Calculated properties

## MFM capacitor at V = 0 (film: Pca21 Hf0.5Zr0.5O2 (111), both electrodes: Ru (0001)), 6 cation planes thick, ordered alloy, hcp Ru strained to fit the film, abrupt single-domain model, polarization counted from cubic fluorite, with 1/2 O removed for each outermost cation at its top interface
r²SCAN+rVV10 results
remark: not checked against measurements; such voltages were far off in lab checks, mostly with the wrong sign
built-in potential at zero displacement field (top minus bottom electron barrier): -0.27 V